compound  symmetry  case  method  shortest S-Mo interatomic distance [Å]  offset Δr(S) from the lattice site [Å]
Mo  #229  substitutional Cu-S pair (both on Mo sites), 108-site cell, d = 2.36 Å (sites 2.73 Å apart), no host neighbours in common  r2SCAN  2.55  0.49